C10H6O2S2 (space group P2_1/c, #14) | HSE06 | calculated smallest valence-to-conduction band separation at the same k-point: 2.93 eV | calculated energy gap including spin-orbit interaction: 2.81 eV
Li2AgZnF6 (space group P1) | HSE06 | calculated smallest valence-to-conduction band separation at the same k-point: 2.96 eV
MoNb9O25 (space group C2, #5) | HSE06 | calculated smallest valence-to-conduction band separation at the same k-point: 0.14 eV
Ba2HfVO6 (space group I4/mmm) | HSE06 | calculated smallest valence-to-conduction band separation at the same k-point: 2.30 eV | calculated energy gap including spin-orbit interaction: 2.30 eV
C6H2Br2N2O (space group P2_12_12_1, #19) | HSE06 | calculated smallest valence-to-conduction band separation at the same k-point: 2.81 eV | calculated energy gap including spin-orbit interaction: 2.70 eV
C14H12N2NiO2 (space group P21/c) | HSE06 | calculated smallest valence-to-conduction band separation at the same k-point: 2.97 eV | calculated energy gap including spin-orbit interaction: 2.96 eV
AlRbCl4 (space group Pnma, #62) | HSE06 | calculated smallest valence-to-conduction band separation at the same k-point: 6.86 eV | calculated energy gap including spin-orbit interaction: 6.86 eV
NiSrTeO6 (space group P312, #149) | HSE06 | calculated smallest valence-to-conduction band separation at the same k-point: 3.25 eV | calculated energy gap including spin-orbit interaction: 3.18 eV
FeCoTlF6 (space group P-1, #2) | r2SCAN+U | calculated smallest valence-to-conduction band separation at the same k-point: 1.94 eV | calculated energy gap including spin-orbit interaction: 1.92 eV
CuLu2CsS4 (space group Cmcm, #63) | HSE06 | calculated smallest valence-to-conduction band separation at the same k-point: 2.17 eV | calculated energy gap including spin-orbit interaction: 2.12 eV
Li3Er2BiS6 (space group C2/m) | HSE06 (remark: 4f levels left out) | calculated smallest valence-to-conduction band separation at the same k-point: 3.71 eV
Nd5LiS8 (space group I-4, #82) | HSE06 (remark: 4f levels left out) | calculated smallest valence-to-conduction band separation at the same k-point: 2.69 eV